Ti4Nb3Sn [Im-3m], (211)-oriented surface by DFT (r2SCAN) → surface energy γ 2.1 J m-2
V3Zn3C [Fd-3m], (211)-oriented surface by DFT (PBEsol) → surface energy γ 2.4 J m-2
TeS2 [P212121], (011) surface by r2SCAN+D4 → surface energy γ 0.1 J m-2
VO (vanadium(II) oxide) [Pmmn], (101)-oriented surface by DFT (r2SCAN) → surface energy γ 1.4 J m-2
RbK2LiGe2Si2 [Pmmn], (110)-oriented surface by DFT (r2SCAN) (remark: may be polar) → surface energy γ 0.3 J m-2
Ca2ZrS4 [Cmmm], (010)-oriented surface by r2SCAN+rVV10 → surface energy γ 0.6 J m-2
Zr6MnRu3Al2O2 [R-3m], (10-11) surface by DFT (PBEsol) → surface energy γ 2.1 J m-2
Fe5BeB2 [I4/mcm], (114) surface by DFT (r2SCAN) → surface energy γ 2.9 J m-2
Hg2SnS4 [P-42m], (110) surface by r2SCAN+rVV10 → surface energy γ 0.4 J m-2
Ca3Zn2S5 [Pnma], (100)-oriented surface by DFT (r2SCAN) → surface energy γ 0.3 J m-2
Na(H2S)(SeH) [C2/m], (22-1)-oriented surface by r2SCAN+rVV10 → surface energy γ 0.0 J m-2
PbHg2F6 [Immm], (100) surface by DFT (r2SCAN) → surface energy γ 0.3 J m-2
Be6SiP2S [P-4m2], (114)-oriented surface by r2SCAN+rVV10 → surface energy γ 0.9 J m-2
Na2OsVO6 [C2/m], (021)-oriented surface by DFT (r2SCAN) → surface energy γ 1.0 J m-2
LaHg2 [P6/mmm], (10-11)-oriented surface by DFT (r2SCAN) → surface energy γ 0.7 J m-2
CoTe2 (cobalt ditelluride) [Pbca], (100)-oriented surface by r2SCAN+rVV10 → surface energy γ 0.6 J m-2